Computed values

transition-state theory on r2SCAN+rVV10 predicts that the reaction [S]* + Mo(MeCp)(CO)2(NO) → [S]Mo(MeCp)(CO)(NO)* + CO (Mo(MeCp)(CO)2(NO) = dicarbonyl(methylcyclopentadienyl)(nitrosyl)molybdenum) at a full inhibitor layer of butanethiol (bound by BuSH → C4H9* + S* + ½ H2; 2.7 per nm²) on clean W(110) (in-plane cell area 1.48 nm², pressure of the gas 10 Pa) (remark: not checked against measurements; with estimated vibrations) has a log10 of the net rate per site in s⁻¹, ignoring competing reactions (150 °C) of -15.9, a log10 of the net rate per site in s⁻¹, ignoring competing reactions (250 °C) of -13.9 and a log10 of the net rate per site in s⁻¹, ignoring competing reactions (350 °C) of -12.4.

transition-state theory on r2SCAN+rVV10 predicts that the reaction [C4H10O3P]* + Ru(tmm)(CO)3 → [C4H10O3P]Ru(tmm)(CO)2* + CO (Ru(tmm)(CO)3 = tricarbonyl(trimethylenemethane)ruthenium) at a full inhibitor layer of butylphosphonic acid (bound by BuPO3H2 + OH* → PC4H10O3* + H2O; 0.7 per nm²) on amorphous SiO₂ with a methylated surface, used as a model of SiOCH, having 2.8 Si-CH₃ and 1.4 OH per square nanometer (in-plane cell area 1.45 nm², pressure of the gas 10 Pa) (remark: not checked against measurements; an unconfirmed saddle; one patch of a glass that a learned potential made; the slab may have a lower form; with estimated vibrations) has a log10 of the net rate per site in s⁻¹, ignoring competing reactions (150 °C) of -17.1, a log10 of the net rate per site in s⁻¹, ignoring competing reactions (250 °C) of -13.9 and a log10 of the net rate per site in s⁻¹, ignoring competing reactions (350 °C) of -11.8.

transition-state theory on optB88-vdW//r2SCAN+rVV10 predicts that the reaction O-H* + Ru(PhEt)(Et-chd) → O-Ru(PhEt)(Et-chd·H)* (Ru(PhEt)(Et-chd) = (1-ethyl-1,4-cyclohexadiene)(ethylbenzene)ruthenium) on a-Al₂O₃ with a surface OH coverage of 7.2 per nm² (in-plane cell area 1.11 nm², pressure of the gas 10 Pa) (remark: r2SCAN+rVV10 missed its lab check on sticking probabilities; a lower path may exist; crowded by its periodic images; one patch of a glass that a learned potential made; the product can fall back, so it assumes a further step that takes 1 s; the slab has a lower form) has a log10 of the net rate per site in s⁻¹, ignoring competing reactions (150 °C) of -12.2, a log10 of the net rate per site in s⁻¹, ignoring competing reactions (250 °C) of -12.0, a log10 of the net rate per site in s⁻¹, ignoring competing reactions (350 °C) of -12.7 and a log10 of the net rate per site in s⁻¹, ignoring competing reactions (450 °C) of -13.2.

transition-state theory on r2SCAN+rVV10 predicts that the reaction RuO4 → RuO3* + O* at a full inhibitor layer of pivalic acid (bound by tBuCOOH → C5H9O2* + ½ H2; 3.9 per nm²) on clean TiN(100) surface (in-plane cell area 1.78 nm², pressure of the gas 10 Pa) (remark: not checked against measurements; each molecule is taken to wait as the bound ion; from a constrained structure, not a true saddle; its electronic state is in doubt; the adsorbed precursor is ionized, so this holds only at about one per cell; the reference layer relaxed to a lower form; the top may be a constrained point on the way into the layer; with estimated vibrations) has a log10 of the net rate per site in s⁻¹, ignoring competing reactions (150 °C) of -3.1, a log10 of the net rate per site in s⁻¹, ignoring competing reactions (250 °C) of -1.9 and a log10 of the net rate per site in s⁻¹, ignoring competing reactions (350 °C) of -1.4.

transition-state theory on rev-vdW-DF2//r2SCAN+rVV10 gives the reaction Ru(dmbd)(CO)3 → Ru(dmbd)(CO)2* + CO* (Ru(dmbd)(CO)3 = tricarbonyl(2,3-dimethylbutadiene)ruthenium) at a full inhibitor layer of trimethoxy(propyl)silane (bound by Si(nPr)(OMe)3 → SiC6H15O3* + ½ H2; 1.9 per nm²) on clean Ru(0001) (in-plane cell area 1.57 nm², pressure of the gas 10 Pa) (remark: not checked against measurements; from a constrained structure, not a true saddle; the inhibitors move aside, over an unknown barrier; the top may be a constrained point on the way into the layer; with estimated vibrations) a log10 of the net rate per site in s⁻¹, ignoring competing reactions (150 °C) of -35.3, a log10 of the net rate per site in s⁻¹, ignoring competing reactions (250 °C) of -29.0 and a log10 of the net rate per site in s⁻¹, ignoring competing reactions (350 °C) of -24.7.

transition-state theory on r2SCAN+rVV10 gives the reaction MoOF4 → MoF4* + O* on clean Co(0001) (in-plane cell area 0.84 nm², pressure of the gas 10 Pa) (remark: this method missed its lab check on sticking probabilities; a higher saddle may lie on the way; a lower path may exist; a structure isn't fully relaxed; the adsorbed molecule has a nearly broken bond; the product can fall back, so it assumes a further step that takes 1 s; with estimated vibrations) a log10 of the net rate per site in s⁻¹, ignoring competing reactions (150 °C) of -2.3, a log10 of the net rate per site in s⁻¹, ignoring competing reactions (250 °C) of -1.8, a log10 of the net rate per site in s⁻¹, ignoring competing reactions (350 °C) of -1.6 and a log10 of the net rate per site in s⁻¹, ignoring competing reactions (450 °C) of -2.1.

transition-state theory on HSE06-D3(BJ)//r2SCAN+rVV10 gives the reaction [C6H6N]* + Hf(MeCp)2Me2 → Me* + [C6H6N]Hf(MeCp)2Me (Hf(MeCp)2Me2 = dimethylbis(methylcyclopentadienyl)hafnium) at a full inhibitor layer of aniline (bound by aniline + OH* → C6H6N* + H2O; 4.2 per nm²), less one molecule per cell, on amorphous HfO2 with 6.7 OH per nm² (1.19 nm² cell, gas at 10 Pa) (remark: not checked against measurements; from a constrained structure, not a true saddle; one patch of a glass that a learned potential made; with estimated vibrations) a log10 of the net rate per site in s⁻¹, ignoring competing reactions (150 °C) of -15.5, a log10 of the net rate per site in s⁻¹, ignoring competing reactions (250 °C) of -13.1 and a log10 of the net rate per site in s⁻¹, ignoring competing reactions (350 °C) of -11.5.

transition-state theory on rev-vdW-DF2//r2SCAN+rVV10 gives the reaction O-[C4H12NSi]* + TiCl4 → O-TiCl3* + [C4H12NSi]Cl* at a full inhibitor layer of bis(dimethylamino)dimethylsilane (bound by SiMe2(NMe2)2 + H* → SiC4H12N* + C2H7N; 2.0 per nm²), less one molecule per cell, on a-TiO₂ with a surface OH coverage of 4.1 per nm² (in-plane cell area 1.46 nm², pressure of the gas 10 Pa) (remark: not checked against measurements; one patch of a glass that a learned potential made; the product can fall back, so it assumes a further step that takes 1 s; with estimated vibrations) a log10 of the net rate per site in s⁻¹, ignoring competing reactions (150 °C) of -5.2, a log10 of the net rate per site in s⁻¹, ignoring competing reactions (250 °C) of -6.7 and a log10 of the net rate per site in s⁻¹, ignoring competing reactions (350 °C) of -7.7.

transition-state theory on optB88-vdW//r2SCAN+rVV10 predicts that the reaction [C4H9S]* + MoCl5 → Cl* + [C4H9S]MoCl4 at a full inhibitor layer of butanethiol (bound by BuSH + OH* → C4H9S* + H2O; 5.7 per nm²), less one molecule per cell, on OH-covered wurtzite CoO(0001) (5.7 bridging OH/nm²) as a model for the native oxide on Co (in-plane cell area 1.40 nm², pressure of the gas 10 Pa) (remark: not checked against measurements; from a constrained structure, not a true saddle; in the adsorbed product the ligand only bridges to the surface; its electronic state is in doubt; other bonds change too; the adsorbed precursor is ionized, so this holds only at about one per cell; the top may be a constrained point on the way into the layer; this method nearly closes the oxide's gap; with estimated vibrations) has a log10 of the net rate per site in s⁻¹, ignoring competing reactions (250 °C) of -3.6, a log10 of the net rate per site in s⁻¹, ignoring competing reactions (400 °C) of -2.9 and a log10 of the net rate per site in s⁻¹, ignoring competing reactions (550 °C) of -2.4.

transition-state theory on HSE06-D3(BJ)//r2SCAN+rVV10 predicts that the reaction [C5H7O2]* + Mo(MeCp)(CO)2(NO) → [C5H7O2]Mo(MeCp)(CO)(NO)* + CO (Mo(MeCp)(CO)2(NO) = dicarbonyl(methylcyclopentadienyl)(nitrosyl)molybdenum) at a full inhibitor layer of acetylacetone (enol) (bound by Hacac + NH2* → C5H7O2* + NH3; 3.4 per nm²), less one molecule per cell, on amorphous Si3N4 with 4.3 NH2 and 4.3 NH per nm² (1.16 nm² cell, gas at 10 Pa) (remark: not checked against measurements; an unconfirmed saddle; its edge-sharing tetrahedra may be unusually reactive; one patch of a glass that a learned potential made; the slab has a lower form; with estimated vibrations) has a log10 of the net rate per site in s⁻¹, ignoring competing reactions (150 °C) of -14.7, a log10 of the net rate per site in s⁻¹, ignoring competing reactions (250 °C) of -12.0 and a log10 of the net rate per site in s⁻¹, ignoring competing reactions (350 °C) of -10.2.

transition-state theory on r2SCAN+rVV10 gives the reaction Si2Cl6 → Si2Cl5* + Cl* at a full inhibitor layer of butanethiol (bound by BuSH → C4H9S* + ½ H2; 6.1 per nm²), less one molecule per cell, on bare Cu(111) (1.48 nm² cell, gas at 10 Pa) (remark: not checked against measurements; the inhibitors move aside, over an unknown barrier; the product can fall back, so it assumes a further step that takes 1 s; with estimated vibrations) a log10 of the net rate per site in s⁻¹, ignoring competing reactions (250 °C) of -22.2, a log10 of the net rate per site in s⁻¹, ignoring competing reactions (400 °C) of -20.0 and a log10 of the net rate per site in s⁻¹, ignoring competing reactions (550 °C) of -18.6.

transition-state theory on ωB97M-V//r2SCAN+rVV10 gives the reaction [C6H6N]* + Ru(tmm)(CO)3 → [C6H6N]Ru(tmm)(CO)2* + CO (Ru(tmm)(CO)3 = tricarbonyl(trimethylenemethane)ruthenium) at a full inhibitor layer of aniline (bound by aniline + OH* → C6H6N* + H2O; 2.3 per nm²) on hydroxylated (1̄11) surface of monoclinic ZrO₂, with 4.5 bridging OH groups per nm² (in-plane cell area 1.33 nm², pressure of the gas 10 Pa) (remark: not checked against measurements; an unconfirmed saddle; the separated products may be too high; with estimated vibrations) a log10 of the net rate per site in s⁻¹, ignoring competing reactions (150 °C) of -12.0, a log10 of the net rate per site in s⁻¹, ignoring competing reactions (250 °C) of -9.8 and a log10 of the net rate per site in s⁻¹, ignoring competing reactions (350 °C) of -8.3.

transition-state theory on optB88-vdW//r2SCAN+rVV10 gives the reaction MoO2Cl2 → MoOCl2* + O* at a full inhibitor layer of acetylacetone (enol) (bound by Hacac → C5H7O2* + ½ H2; 3.3 per nm²) on clean Mo(110) (in-plane cell area 1.54 nm², pressure of the gas 10 Pa) (remark: not checked against measurements; from a constrained structure, not a true saddle; the adsorbed precursor is ionized, so this holds only at about one per cell; the inhibitors move aside, over an unknown barrier; the product can fall back, so it assumes a further step that takes 1 s; the top may be a constrained point on the way into the layer; with estimated vibrations) a log10 of the net rate per site in s⁻¹, ignoring competing reactions (250 °C) of -1.6, a log10 of the net rate per site in s⁻¹, ignoring competing reactions (400 °C) of -2.4 and a log10 of the net rate per site in s⁻¹, ignoring competing reactions (550 °C) of -4.5.

transition-state theory on r2SCAN+rVV10 predicts that the reaction O-[C4H12NSi]* + Hf(NMe2)4 → O-Hf(NMe2)3* + [C4H12NSi]NMe2 (Hf(NMe2)4 = tetrakis(dimethylamido)hafnium) at a full inhibitor layer of bis(dimethylamino)dimethylsilane (bound by SiMe2(NMe2)2 + H* → SiC4H12N* + C2H7N; 1.4 per nm²), less one molecule per cell, on Cu2O(100) with 5.6 bridging OH per nm² (a model of copper's native oxide) (1.43 nm² cell, gas at 10 Pa) (remark: not checked against measurements; with estimated vibrations) has a log10 of the net rate per site in s⁻¹, ignoring competing reactions (150 °C) of -9.9, a log10 of the net rate per site in s⁻¹, ignoring competing reactions (250 °C) of -9.0 and a log10 of the net rate per site in s⁻¹, ignoring competing reactions (350 °C) of -8.4.